First-principles data

HSE06 + transition-state theory with a kT/h prefactor gives an undercoordinated Si atom with three O neighbours near the interface in model 3 of SiO₂ on Si(001) (3.6 Å into the amorphous SiO2 from interface 2, total charge 0, reaction: Si• + HF → Si-F + H) (remark: one path at one site in one model; the released atom ends up bonded, not free; more than one step, with one saddle converged; not checked against measurements) a base-10 logarithm of the zero-point-corrected forward rate in s⁻¹ at 125 °C of 1.3 and a base-10 logarithm of the zero-point-corrected forward rate in s⁻¹ at 400 °C of 6.3.
HISS + transition-state theory with a kT/h prefactor predicts that an N dangling bond (backed by two Si) near the interface of Si₃N₄ on the polar faces of Al₀.₂₅Ga₀.₇₅N (2.7 Å into the amorphous Si3N4 from interface 1, the metal face, (0001), of Al0.25Ga0.75N against Si3N4, total charge 0, reaction: N-H → bare N + H on a nearby anion) (remark: one path at one site in one model; not checked against measurements) has a base-10 logarithm of the zero-point-corrected forward rate in s⁻¹ at 125 °C of 0.1, a base-10 logarithm of the zero-point-corrected forward rate in s⁻¹ at 400 °C of 5.6, a log10 kr (s⁻¹, ZPE-corrected, T = 125 °C) of 10.7 and a log10 kr (s⁻¹, ZPE-corrected, T = 400 °C) of 11.8.
r²SCAN+rVV10 + transition-state theory with a kT/h prefactor gives a regular Zn-O bond near the interface of amorphous Al2O3 on amorphous InGa3Zn2O8 (1.6 Å into the amorphous InGa3Zn2O8 from interface 1, total charge 0, reaction: Zn-O + H2 → Zn-H + H-O) (remark: one path at one site in one model; not checked against measurements) a base-10 logarithm of the zero-point-corrected forward rate in s⁻¹ at 125 °C of 7.7 and a base-10 logarithm of the zero-point-corrected forward rate in s⁻¹ at 400 °C of 10.1.
HSE06 + transition-state theory with a kT/h prefactor gives oxygen vacancy near the a-HfO₂/a-InGaZn₄O₇ interface (2.9 Å into the amorphous InGaZn4O7 from interface 2, total charge +2, reaction: H in the O vacancy + H on a nearby anion → the vacancy + H2) (remark: one path at one site in one model; the reactants have a lower arrangement; not checked against measurements) a base-10 logarithm of the zero-point-corrected forward rate in s⁻¹ at 125 °C of 4.1 and a base-10 logarithm of the zero-point-corrected forward rate in s⁻¹ at 400 °C of 7.9.
HSE06 + transition-state theory with a kT/h prefactor predicts that a near-interface C dangling bond backed by three Si, Al₂O₃ on 4H-SiC(0001) (1.0 Å into the 4H-SiC from interface 2, the C face, (000-1), of 4H-SiC against Al2O3, total charge +1, reaction: C-H → bare C + H in a nearby bond) (remark: one path at one site in one model; this method missed its lab check) has a base-10 logarithm of the zero-point-corrected forward rate in s⁻¹ at 125 °C of -20.9 and a base-10 logarithm of the zero-point-corrected forward rate in s⁻¹ at 400 °C of -6.8.
HISS + transition-state theory with a kT/h prefactor predicts that a Si dangling bond (backed by three Si, a centre of the Pb family) near the interface of SiO₂ on Si₀.₇₅Ge₀.₂₅(110) pseudomorphic to Si (0.9 Å into the Si0.75Ge0.25 from interface 1, total charge 0, reaction: Si• + HCl → Si-Cl + H) (remark: one path at one site in one model; the released atom ends up bonded, not free; not checked against measurements) has a base-10 logarithm of the zero-point-corrected forward rate in s⁻¹ at 125 °C of 10.9 and a base-10 logarithm of the zero-point-corrected forward rate in s⁻¹ at 400 °C of 11.9.
r²SCAN + transition-state theory with a kT/h prefactor gives a Si dangling bond (backed by two Ge and one Si) near the interface of HfO2/SiO2 on Si0.75Ge0.25(001) strained to Si (0.6 Å into the Si0.75Ge0.25 from interface 4, the lower (001) face of Si0.75Ge0.25 against SiO2, total charge +1, reaction: Si-H + H in a bond of the channel → bare Si + H2) (remark: one path at one site in one model; a lower spin state wasn't relaxed; the same calculation in HSE06 missed its lab check) a base-10 logarithm of the zero-point-corrected forward rate in s⁻¹ at 125 °C of 4.2, a base-10 logarithm of the zero-point-corrected forward rate in s⁻¹ at 400 °C of 8.0, a log10 kr (s⁻¹, ZPE-corrected, T = 125 °C) of 8.5 and a log10 kr (s⁻¹, ZPE-corrected, T = 400 °C) of 10.5.
HSE06 + transition-state theory with a kT/h prefactor predicts that near-interface regular oxygen atom, a-SiO₂ on a-InGaZnO₄ (0.8 Å into the amorphous InGaZnO4 from interface 1, total charge +1, reaction: O-H → H on another O, sought towards the channel's middle) (remark: one path at one site in one model; may include a change elsewhere in the stack; not checked against measurements) has a base-10 logarithm of the zero-point-corrected forward rate in s⁻¹ at 125 °C of -1.0, a base-10 logarithm of the zero-point-corrected forward rate in s⁻¹ at 400 °C of 4.9, a log10 kr (s⁻¹, ZPE-corrected, T = 125 °C) of 7.6 and a log10 kr (s⁻¹, ZPE-corrected, T = 400 °C) of 10.0.